First-principles data

Q: What does HSE06-D3(BJ) on r2SCAN+rVV10 geometries give for one H atom on free-standing monolayer h-BN with a 21.8° tilt boundary of pentagons and heptagons, with B-B bonds (the relaxed defect's two sides differ, and one is called the upper, where it lands from above) (remark: the gap may be that of the cell's other boundary)?
A: The calculated Γ-point band gap (96-atom sheet supercell) is 2.19 eV.